Calculated properties

PBE0-D3(BJ)//ωB97X-D3(BJ) run on the reactant complex of the gas-phase ligand exchange PtF6 + In(CH3)3 → Pt(CH3)F5 + In(CH3)2F, triplet (remark: not checked against measurements; strong spin-orbit coupling is left out) finished: enthalpy at 298 K relative to the separated reactants = -360.9 kJ/mol
PW6B95-D3(BJ)//ωB97X-D3(BJ) run on the reactant complex of the gas-phase protolysis InCl3 + CH3CH2OH → In(CH3CH2O)Cl2 + HCl, singlet (remark: not checked against measurements) finished: enthalpy at 298 K relative to the separated reactants = -91.2 kJ/mol
DFT-HSE06 run on ordered In0.25Al0.75As (P-43m, no. 215), I atom occupying an As lattice site, an ordered alloy (remark: a further charge may be stable) finished: highest stable charge = 2 e, lowest stable charge = 0.00 e
DFT-HSE06 run on wurtzite GaN (P63mc), Sc on Ga's site next to interstitial N, charge 0, spin 1/2, about C1 symmetry, nucleus: Ga with 4 N at 1.91 to 1.95 Å, 2.54 Å from the atom with the most spin finished: quadrupole coupling eQVzz/h of ⁶⁹Ga = 30.9 MHz, field-gradient asymmetry η = 0.46, net spin on the atom (in its Voronoi cell) = 0.029 electrons, net s spin on the atom (in its PAW sphere) = 0.009 electrons, net p spin on the atom (in its PAW sphere) = 0.023 electrons, net d spin on the atom (in its PAW sphere) = 0.010 electrons
ωB97M-V/SMD//B3LYP-D4 run on first activated complex formed when an aqueous H2PO4⁻ ion breaks the zirconium–oxygen bond of the ZrO2 model compound Zr(OH)3-OZr(OH)3, 3 further explicit waters, etchant at 1 mol/L, a path on which the metal first binds the new group; at this point: Zr-O forms and H transfer finished: Zr-O Wiberg bond order (bond to the leaving group) = 0.49, intrinsic atomic orbital charge on the central Zr = 1.80 e, intrinsic atomic orbital charge on the leaving O = -0.82 e, Zr-O Wiberg bond order (forming bond) = 0.04
HSE06-D3(BJ)//r2SCAN+rVV10 run on hydroxylated anatase TiO2(001) with 4.7×10¹⁴ cm⁻² terminal OH groups, reaction O-H* + MoO2Cl2 → O-MoO2Cl* + HCl (first ligand exchange), 1.28 nm² cell (remark: not checked against measurements) finished: reaction energy (from the separated reactants to the separated products, at the best site found) = -0.65 eV
HSE06-D3//r2SCAN+rVV10 run on Cl2 adsorbed on bare AlN(10-10), coverage 1.08 per nm², reacted: split into Cl (on Al) and Cl (on N), 1 Cl-Cl bond opened (remark: not checked against measurements; other products may be lower) finished: reactive adsorption energy from the gas (negative if exothermic) = -3.80 eV
r2SCAN+rVV10//rev-vdW-DF2 run on solid In2(C8H18As)2(Et)4 (C8H18As has SMILES CC(C)(C)[As-]C(C)(C)C), molecular crystal, space group P2/c, 2 formula units per primitive cell (remark: the same calculation in rev-vdW-DF2 missed its lab check on differences between like compounds; melting and decomposition are ignored) finished: log10 of the vapor pressure in Pa (25 °C) = -9.1, log10 of the vapor pressure in Pa (150 °C) = -0.9, log10 of the vapor pressure in Pa (200 °C) = 1.1, log10 of the vapor pressure in Pa (250 °C) = 2.8, sublimation temperature at a vapor pressure of 1 Torr = 502 K
RPBE run on Co substituting for Al at the Σ9 (221)[1-10] symmetric tilt grain boundary in CsCl-type RuAl, 1.25 solute atoms per nm² (remark: not checked against measurements) finished: segregation energy from the same sort of site in bulk RuAl (negative if bound) (most stable site) = -0.44 eV
HSE06 ΔSCF on r2SCAN+rVV10 geometries run on bare Si(100) p(2×2) surface with tilted dimers, surface Si atom (bonded to 3 Si, and to N of the adsorbate; 0.2 Å below the adsorbate-free surface's top heavy atom) beside reacted Ta(NtBu)(NEt2)3 (split into C12H29N3Ta (on Si) and C4H10N (on Si)), coverage 0.42 per nm² (remark: its lab check passed, but had no case like this; other products may be lower) finished: core-level Si 2p3/2 binding energy (from the vacuum level of the adsorbate-free surface, calibrated to one measured line) = 104.43 eV, core-level Si 2p3/2 binding-energy shift (relative to the substrate's own line) = 0.13 eV
PBEsol on r2SCAN geometries run on Si2 Ti1 (Cmcm, no. 63), Sn atom occupying a Si lattice site, the lowest of the inequivalent sites, rich limits set by the pure elements or spontaneous vacancies, ignoring other compounds (remark: not checked against measurements) finished: solution energy (Ti-rich, Sn from bulk Sn) = 0.44 eV, solution energy (Si-rich, Sn from bulk Sn) = 1.45 eV
RPBE//rev-vdW-DF2 run on reaction Co(acac)3(g) + 2 SiH2I2(g) → CoSi2(s) + 3 CH3CCH(g) + 6 CO(g) + 9/2 H2(g) + 4 HI(g), acac: acetylacetonate (remark: this method missed its lab check, putting depositions too far uphill) finished: electronic reaction energy = 13.27 eV, reaction free energy with each gas at 1 bar (200 °C) = 1.20 eV, reaction free energy with each gas at 1 bar (300 °C) = -0.93 eV, reaction free energy with each gas at 1 bar (400 °C) = -3.06 eV
PBEsol + Landauer transport run on Σ59 (7-13)[11-2] symmetric tilt grain boundary in fcc Au (remark: the same calculation in r2SCAN missed its lab check; a lower structure may exist) finished: specific resistance = 0.257 fΩ m², mean electron reflection probability = 18.6 %, Landauer conductance per area = 0.7235 ×10¹⁵ S/m²
DFT-r2SCAN run on Zr solute at the Σ5(210)[001] STGB in fcc Rh, substituting on the most open Rh site, one solute atom per 0.81 nm² (remark: this method missed its lab check) finished: segregation energy from a substitutional site in bulk Rh (negative if bound) = -0.62 eV
LAK on r2SCAN geometries run on a-Ga-Zn-O (cation ratio Ga:Zn = 1:5), Zn atom (with a share of the trapped electrons; neighbours O at 1.96, 2.05 and 2.19 Å; nearest metal Zn at 2.64 Å; 1.65 Å from the defect) at an O vacancy (charge 0; the missing O was bonded to 4 Zn; nearest metals Zn at 1.6 Å, Zn at 1.7 Å, Zn at 1.7 Å, Zn at 2.0 Å and Zn at 3.1 Å) (remark: such values missed their lab check; a learned potential made the glass) finished: quadrupole coupling C_Q of ⁶⁷Zn = 19.7 MHz, field-gradient asymmetry η = 0.70
harmonic transition-state theory on r2SCAN+rVV10//rev-vdW-DF2 run on dissociation of adsorbed Si2H6 into adsorbed SiH3SiH2 and H on the I-covered, Si-terminated TaSi2(10-12) surface (6.5 I nm⁻²), 1.53 nm² cell (remark: the same calculation in rev-vdW-DF2 missed its lab check on clean surfaces' barriers; the surface itself rearranges; an adsorbed state may be short-lived; the layer rearranges into a higher form than its reference, and a lower one may exist; the search may have missed a lower arrangement of the layer) finished: log10 of the forward rate constant in s⁻¹ (200 °C) = -2.8, log10 of the forward rate constant in s⁻¹ (300 °C) = -0.5, log10 of the forward rate constant in s⁻¹ (400 °C) = 1.1, log10 of the backward rate constant in s⁻¹ (300 °C, per site at unit coverages) = 9.5
HISS run on interstitial O2 in amorphous InGaZnO_x (In:Ga:Zn = 2:1:2) (remark: a learned potential made the glass; not checked against measurements; it may sooner change its charge at most sites; a lower hop is often missed; one hop doesn't show how mobile it is; the sites that gave a value needn't be typical) finished: standard deviation over sites beside voids of the lowest single-hop barrier (charge 0, O2 moves to another place) = 0.75 eV
DFT-r2SCAN run on 4H-SiC, Si vacancy complexed with a P atom occupying a Si lattice site, on the hexagonal site of Si and the quasi-cubic site of Si, net spin 3 μB at charge 0 and 2 μB at charge -1, in a metastable form at charge 0 (remark: such values missed their lab check) finished: relaxation energy (charge 0, from the geometry of charge -1) = 0.27 eV, Huang Rhys factor (charge 0, from the geometry of charge -1) = 3.7, effective phonon energy (charge 0, along the 0/-1 configuration coordinate) = 59 meV, relaxation energy (charge -1, from the geometry of charge 0) = 0.27 eV, Huang Rhys factor (charge -1, from the geometry of charge 0) = 3.6, effective phonon energy (charge -1, along the 0/-1 configuration coordinate) = 62 meV
DFT-r2SCAN run on amorphous In-Ga-Zn oxide (In:Ga:Zn = 1:3:6), O atom (bonded to 1 Ga and 3 Zn at 1.86 to 2.07 Å), defect-free, quenched sample 6 (remark: such values missed their lab check; a learned potential made the glass) finished: quadrupole coupling C_Q of ¹⁷O = -2.20 MHz, field-gradient asymmetry η = 0.88
DFT-r2SCAN run on zinc blende ZnSe, Pb atom occupying a Zn lattice site, charge 0, atom: Zn with 4 Se at 2.43 to 2.46 Å, 4.1 Å from the defect finished: Bader charge of Zn (ground state) = 0.80 e, change in the Bader charge of Zn (from the perfect crystal) = 0.00 e
r2SCAN+rVV10 on rescaled PBEsol geometries run on Fe (Im-3m, no. 229), brittle cleavage along a (100) sheet of P solutes occupying Fe lattice sites, 3.22 P per nm² or 1 per 4 primitive cells of the plane, neutral cell, cut between atomic planes 1.39 Å apart (remark: not checked against measurements) finished: peak traction (in rigid separation, estimated at PBEsol's peak opening) = 31.0 GPa
ωB97M-V/SMD//B3LYP-D4 run on second transition state in the aqueous cleavage of the Sn-O bond of Sn(CH3)(OH)2-OSn(OH)2CH3 (a cluster model of a tin-oxo resist) by HO2⁻ (keeping its O-O bond), 3 further explicit waters, etchant at 1 mol/L, a path on which the metal first binds the new group; at this point: Sn-O breaks finished: Sn-O Wiberg bond order (bond to the leaving group) = 0.09, intrinsic atomic orbital charge on the central Sn = 1.80 e, intrinsic atomic orbital charge on the leaving O = -0.88 e
LAK on r2SCAN+rVV10 geometries run on 2H-MoS2 (P63/mmc) with I on 6.25% of the S sites (2.3×10²¹ cm⁻³), bulk layered crystal, periodic array of neutral dopants, at the undoped r2SCAN+rVV10 lattice, no spin-orbit coupling (remark: the same calculation in HSE06 missed its lab check) finished: optical effective mass (undoped host with as many electrons in rigid bands) = 0.841 m_e, unscreened plasma energy (undoped host with as many electrons in rigid bands) = 1.94 eV
LAK on r2SCAN geometries run on amorphous In-Ga-Zn oxide (In:Ga:Zn = 1:4:1), Ga atom (bonded to 4 O; 2.74 Å from the defect) at interstitial H (charge -1; as H on metal; nearest metals Ga at 1.7 Å, Ga at 1.8 Å, Ga at 2.7 Å, Ga at 2.9 Å and Zn at 3.2 Å) (remark: such values missed their lab check; a learned potential made the glass; usually not the lowest form at this charge) finished: quadrupole coupling C_Q of ⁷¹Ga = 19.5 MHz